| Crystal | Symmetry | Functional | Result |
|---|---|---|---|
| hexagonal calcium hydroxychloride | P6_3mc, hexagonal | DFT-r2SCAN | 298 K rms displacement ⟨u_c²⟩^(1/2) of calcium atoms 0.141 angstrom; root mean square atomic displacement (Ca, ⊥ c, 298 K) 0.094 angstrom; 298 K rms displacement ⟨u_c²⟩^(1/2) of oxygen atoms 0.108 angstrom; root mean square atomic displacement (O, ⊥ c, 298 K) 0.108 angstrom; 298 K rms displacement ⟨u_c²⟩^(1/2) of hydrogen atoms 0.125 angstrom; root mean square atomic displacement (H, ⊥ c, 298 K) 0.208 angstrom |
| tetragonal ordered AgIn0.5Al0.5Se2 | I-4, tetragonal | r2SCAN+rVV10 | 298 K rms displacement ⟨u_c²⟩^(1/2) of selenium atoms 0.148 angstrom; root mean square atomic displacement (Se, ⊥ c, 298 K) 0.132 angstrom |
| FeBO3 | Pnma | r2SCAN+U | √⟨u_a²⟩ of O at 298 K 0.078 angstrom; rms displacement of O along the b axis at 298 K 0.068 angstrom; 298 K rms displacement ⟨u_c²⟩^(1/2) of oxygen atoms 0.069 angstrom |
| orthorhombic BiNiB3O7 | Aem2, orthorhombic | r2SCAN+U | √⟨u_a²⟩ of Bi at 298 K 0.067 angstrom; rms displacement of Bi along the b axis at 298 K 0.078 angstrom; 298 K rms displacement ⟨u_c²⟩^(1/2) of bismuth atoms 0.064 angstrom; √⟨u_a²⟩ of Ni at 298 K 0.055 angstrom; rms displacement of Ni along the b axis at 298 K 0.056 angstrom; 298 K rms displacement ⟨u_c²⟩^(1/2) of nickel atoms 0.068 angstrom |
| melilite-type Y2Be2SiO7 | - | DFT-r2SCAN | 298 K rms displacement ⟨u_c²⟩^(1/2) of oxygen atoms 0.068 angstrom; root mean square atomic displacement (O, ⊥ c, 298 K) 0.073 angstrom |
| trigonal barium tetragermanate | P321, trigonal | DFT-r2SCAN | 298 K rms displacement ⟨u_c²⟩^(1/2) of barium atoms 0.117 angstrom; root mean square atomic displacement (Ba, ⊥ c, 298 K) 0.089 angstrom; 298 K rms displacement ⟨u_c²⟩^(1/2) of germanium atoms 0.065 angstrom; root mean square atomic displacement (Ge, ⊥ c, 298 K) 0.069 angstrom; 298 K rms displacement ⟨u_c²⟩^(1/2) of oxygen atoms 0.091 angstrom; root mean square atomic displacement (O, ⊥ c, 298 K) 0.088 angstrom |
| tetragonal CuMn2InSe4 | I-42m, tetragonal | r2SCAN+rVV10 | 298 K rms displacement ⟨u_c²⟩^(1/2) of copper atoms 0.148 angstrom; root mean square atomic displacement (Cu, ⊥ c, 298 K) 0.145 angstrom; 298 K rms displacement ⟨u_c²⟩^(1/2) of manganese atoms 0.122 angstrom; root mean square atomic displacement (Mn, ⊥ c, 298 K) 0.131 angstrom; 298 K rms displacement ⟨u_c²⟩^(1/2) of indium atoms 0.121 angstrom; root mean square atomic displacement (In, ⊥ c, 298 K) 0.120 angstrom |
| orthorhombic SrMgSn | Pnma, orthorhombic | DFT-r2SCAN | √⟨u_a²⟩ of Sn at 298 K 0.099 angstrom; rms displacement of Sn along the b axis at 298 K 0.089 angstrom; 298 K rms displacement ⟨u_c²⟩^(1/2) of tin atoms 0.102 angstrom |